Calculated properties

r2SCAN meta-GGA predicts that Pb₂MnWO₆ [#14] (remark: not the ground state) has a formation energy of -1.9 eV/atom.
PBEsol+DMFT gives PtCo5Al6 [Cmmm] (at 8 GPa) a largest lasting moment of a d shell in the paramagnet of 0.291 μB, a largest instantaneous moment of a d shell of 1.331 μB and a mass enhancement of the quasiparticles of 1.536.
r2SCAN meta-GGA gives La₃LuBiSb₃ [#38] a lattice constant a of 4.580 Å, a lattice constant b of 12.95 Å, a lattice constant c of 9.146 Å, a density of 7.141 g/cm³, a mean distance to the nearest neighbour of 3.188 Å and a shortest distance from Bi to its first shell of neighbours of 3.181 Å.
HSE06+D3 gives ordered Mo₀.₇₅W₀.₂₅Se₂ [#8] a computed band gap of 1.5 eV.
r²SCAN+D3(BJ) gives C₁₂H₄Cl₄S₄ [#14] (under 4 GPa pressure) an electron effective mass of 5.79 m_e.
DFT-LDA predicts that trigonal Se has a lowest optical phonon at the zone centre (negative if imaginary) of 137.2 cm⁻¹.
DSH predicts that C₄H₈N₂O₃ [#4] (under 3 GPa pressure) has a computed smallest direct gap of 8.566 eV.
r2SCAN meta-GGA gives InAl₅P₂As₄ [#8] a hole mass (harmonic mean over directions) of 0.296 m_e.
r²SCAN+D4 predicts that C4H10N2O2 [Pnma] (-0.8% biaxial strain in the (100) plane) has a hole mass (harmonic mean over directions) of 3.243 m_e, an energy relative to the unstrained cell of 0.164 meV/atom and a mean in-plane stress, positive in tension of -0.294 GPa.
HSE12 gives FeCo3Pd [P-1] (P-1 order with 75% unlike pairs) a computed band gap of 0.0 eV.
vdW-DF-C09 gives Li4RhAg3 [R-3m] a formation energy of -0.1 eV/atom.
HSE06 hybrid DFT gives SrCu [#166] (+1.5% equibiaxial strain in (0001)) a density of states within about 0.2 eV of the Fermi level of 0.461 states/eV per atom and a mean Fermi velocity of 5.498 10⁵ m/s.
PET-MAD-S 1.6 (machine-learned potential) predicts that ordered AlP₀.₄As₀.₂Sb₀.₄ [#160] (ordered, space group R3m, 21% unlike pairs) has a transverse speed of sound in a polycrystal of 3.198 km/s and an elastic Debye temperature of 365.0 K.
HSE06 hybrid DFT predicts that CoFeBi₂O₈ [#65] (+1.5% equibiaxial strain in (100)) has a computed band gap of 0.0 eV.
HISS gives Zr₃Pt₄Sb₄ [#121] a volume of 23 Å³/atom.
PET-OMat-S (machine-learned potential) gives Mg₃HgZn₃S₇ [#160] a volume of 22 Å³/atom.
DFT (PBEsol) predicts that ErPS₄ [#141] has a magnetic moment of 0.5 μB/atom.
Experiment gives HgO (Pnma) a band gap of 2.19 eV (photoconductivity). DD-r²SCANH predicts that montroydite (HgO) [#62] has a computed band gap of 2.5 eV.
HSE06 hybrid DFT predicts that V₃Se [#121] (uniaxial strain ε = +4.5% along [001]) has a volume of 13 Å³/atom.
HSE06 hybrid DFT gives ordered Hf₀.₅Ti₀.₅SnS₄ [#12] (remark: doubtful: it includes the strain energy of another functional's geometry) a formation energy of -0.9 eV/atom.
r2SCAN meta-GGA predicts that CsH [#221] (+1% equibiaxial strain in (111)) has an electron effective mass of 0.41 m_e.
SevenNet-l3i5 (machine-learned potential) predicts that Au₂Mg₃ [#166] (remark: without LO-TO splitting) has a highest zone-center phonon of 278 cm-1.
rVV10 predicts that SrSb₄O₆Br₂ [#139] has an elastic constant C44 of 7.08 GPa and a Poisson's ratio (Hill average) of 0.315.
DFT-LDA gives PtAu [#65] (remark: doubtful: it includes the strain energy of another functional's geometry) a formation energy of 0.1 eV/atom.
PET-OMat-S (machine-learned potential) predicts that Cu₄MnNiGe₂S₈ [#38] has a volume of 19 Å³/atom.
DFT (PBEsol) gives LaLu₂TaO₇ [#63] a median energy of the optical transitions of 8.380 eV and a hole mass (harmonic mean over directions) of 1.474 m_e.
SOGGA gives TiAu₂ [#139] (+1.5% equibiaxial strain in (110)) a magnetic moment of 0.1 μB/atom.
HSE06 hybrid DFT predicts that Co3P [I-4] (on the lattice of Mn3P) has a computed band gap of 0.0 eV.
SevenNet-0 (machine-learned potential) gives NpNi₂Si₂ [#139] (+2.25% equibiaxial strain in (110)) an energy relative to the unstrained cell of 7.819 meV/atom and a mean in-plane stress, positive in tension of 3.791 GPa.
DFT (PBEsol) gives LiSeO₄ [#2] (remark: without LO-TO splitting) a highest zone-center phonon of 938 cm-1.
vdW-DF3-opt1 gives C₈O₄Te₂ [#58] (+3% biaxial strain parallel to (001), zero out-of-plane strain) a computed band gap of 1.0 eV.
rVV10 gives C₆HF₅O [#9] (-3% uniaxial deformation along [100], cell otherwise fixed) (remark: doubtful) a hole mass (harmonic mean over directions) of 6.283 m_e.